amorphous InGaZnO4 (cooled at 270 K/ps), In atom (bonded to 5 O; 3.63 Å from the defect) at an O vacancy with one H 2.3 Å away (charge -1; as H on metal; the missing O was bonded to 2 In and 2 Zn; the metals nearest to the vacant site are Zn at 1.6 Å, In at 1.8 Å, Zn at 1.9 Å, In at 2.3 Å and Ga at 3.4 Å) by LAK on r2SCAN geometries (remark: such values missed their lab check, which had only other elements; a learned potential made the glass; it may ionize in a larger cell; metals trap two of the electrons, and in HSE06 such forms are almost never as stable as charge +1) => ¹¹⁵In quadrupolar coupling constant C_Q -231 MHz
amorphous indium gallium zinc oxide with an atomic ratio of In:Ga:Zn = 10:1:1, In atom (bonded to 6 O; 3.91 Å from the defect) at an O vacancy with one H 2.5 Å away (charge -1; as H on metal; the missing O was bonded to 2 In and 1 Ga; the metals nearest to the vacant site are In at 1.4 Å, Ga at 1.6 Å, In at 2.2 Å, In at 3.2 Å and In at 3.5 Å) by LAK on r2SCAN geometries (remark: such values missed their lab check, which had only other elements; a learned potential made the glass; metals trap two of the electrons, and in HSE06 such forms are almost never as stable as charge +1; the sign means little, as η is near 1) => ¹¹⁵In quadrupolar coupling constant C_Q -140 MHz
amorphous In-Ga-Zn oxide (In:Ga:Zn = 3:2:1), In atom (bonded to 4 O; 3.92 Å from the defect) at an O vacancy (charge +2; the missing O was bonded to 1 In, 2 Ga and 1 Zn; nearest metals Zn at 2.4 Å, Ga at 2.5 Å, In at 2.8 Å, Ga at 2.9 Å and Ga at 3.5 Å) by HSE06 on r2SCAN geometries (remark: such values missed their lab check, which had only other elements; a learned potential made the glass; the sign means little, as η is near 1) => ¹¹⁵In quadrupolar coupling constant C_Q 290 MHz
amorphous oxide of In and Zn in the atomic ratio 2:1, In atom (bonded to 5 O; 2.76 Å from the defect) at an O vacancy holding two H (charge 0; as two H on metals; the missing O was bonded to 4 In; nearest metals In at 1.9 Å, In at 2.1 Å, In at 2.4 Å, In at 2.6 Å and In at 3.4 Å) by LAK on r2SCAN geometries (remark: such values missed their lab check, which had only other elements; a learned potential made the glass) => ¹¹⁵In quadrupolar coupling constant C_Q -197 MHz
amorphous indium gallium zinc oxide with an atomic ratio of In:Ga:Zn = 1:1:2, In atom (bonded to 5 O; 3.58 Å from the defect) at interstitial H (charge -1; as H on metal; nearest metals Zn at 1.6 Å, Ga at 1.7 Å, Ga at 3.5 Å, In at 3.5 Å and In at 3.6 Å) by HSE06 on r2SCAN geometries (remark: such values missed their lab check, which had only other elements; a learned potential made the glass; usually not the lowest form at this charge) => ¹¹⁵In quadrupolar coupling constant C_Q 212 MHz
amorphous oxide of In and Zn in the atomic ratio 1:2, In atom (bonded to 6 O; 3.40 Å from the defect) at an O vacancy holding one H (charge -1; as H on metal; the missing O was bonded to 4 Zn; nearest metals Zn at 1.6 Å, Zn at 1.6 Å, Zn at 1.8 Å, Zn at 2.1 Å and Zn at 3.3 Å) by LAK on r2SCAN geometries (remark: such values missed their lab check, which had only other elements; a learned potential made the glass; it may ionize in a larger cell; metals trap two of the electrons, and in HSE06 such forms are almost never as stable as charge +1) => ¹¹⁵In quadrupolar coupling constant C_Q -61 MHz
amorphous indium gallium zinc oxide with an atomic ratio of In:Ga:Zn = 2:1:2, In atom (bonded to 6 O; 3.91 Å from the defect) at an O vacancy holding two H (charge 0; as two H on metals; the missing O was bonded to 2 In and 1 Zn; nearest metals Zn at 2.0 Å, In at 2.1 Å, Zn at 2.9 Å, In at 3.1 Å and Zn at 3.4 Å) by HSE06 on r2SCAN geometries (remark: such values missed their lab check, which had only other elements; a learned potential made the glass; includes a lasting rearrangement of the glass) => ¹¹⁵In quadrupolar coupling constant C_Q 350 MHz
amorphous In-Ga-Zn oxide (In:Ga:Zn = 1:3:2), In atom (bonded to 6 O; 2.04 Å from the defect) at an O vacancy (charge +2; the missing O was bonded to 1 In, 2 Ga and 1 Zn; nearest metals In at 2.0 Å, Ga at 2.3 Å, Zn at 2.4 Å, Ga at 2.4 Å and In at 2.7 Å) by r2SCAN (remark: such values missed their lab check, which had only other elements; a learned potential made the glass; includes a lasting rearrangement of the glass) => ¹¹⁵In quadrupolar coupling constant C_Q 252 MHz, η<sub>Q</sub> 0.65